Computed values

According to r²SCAN+rVV10+SOC, zinc replacing silver in CaYAgCu (space group F-43m) (1 of 8 replaced) has an average DOS within approximately ±0.4 eV of the Fermi level of 0.660 states/eV per atom.
At the r²SCAN level, a (010)-oriented PuNiC2 surface (space group Amm2) (6.8 Å thick layer) (remark: doubtful: the cell isn't fully relaxed) shows a magnetic moment of 1.43 Bohr magnetons per atom.
According to HSE, a neutral germanium interstitial in GeSi4C2 (space group Cm) (42-atom supercell, elemental reference states) (remark: doubtful: it includes the strain energy of another functional's geometry) has a ΔEf of 2.58 eV.
At the r²SCAN+SOC level, sulfur replacing nitrogen (next to 2 Hf, 2 Nb and 2 Ti) in HfTi2NbN4 (space group Cmmm) (1 of 16 replaced) shows an average DOS within approximately ±0.4 eV of the Fermi level of 0.362 states/eV per atom.
According to LDA, tin replacing germanium in ScNi9Ge2 (space group P4/mmm) (1 of 8 replaced) (remark: doubtful: it includes the strain energy of another functional's geometry) has a substitution energy E_sub of 0.84 eV.
At the HSE level, Ti2Cu2Al11Ga (space group P1) (two widely spaced dopants) (remark: doubtful: it includes the strain energy of another functional's geometry) shows an energy change ΔE on forming the pair from isolated defects of -0.157 eV.
According to HSE, nickel replacing cobalt in TaRuCoAl (space group F-43m) (1 of 8 replaced) has an average DOS within approximately ±0.4 eV of the Fermi level of 0.264 states/eV per atom, a spin polarization near the Fermi level of 99.47 %, a total spin moment per cell of 9 μB and a maximum local spin moment of 1.576 μB.
At the r²SCAN+SOC level, Ta4NbMo2 (space group Cmmm) shows a V/N of 17.8 Å3/atom.
According to MS0, a neutral bromine vacancy defect in RbO4Br (space group Pnma) (48-atom supercell) has a total spin moment per cell of 3.001 μB and a maximum local spin moment of 0.699 μB.
At the HSE level, Ti3NiAg2Al15 (space group Cm) shows a calculated E_gap of 0.00 eV.
According to LDA, AlIn2GaSe2S2 (space group Cm) (remark: doubtful: it relaxed to a cell whose proportions differ from the given one's by over 8%) has a conduction-band effective mass of 0.25 m_e.
At the WC level, a (110)-oriented Pt3AuZn4 surface (space group P4/mmm) (10.1 Å thick layer) shows a work function φ of 4.40 eV.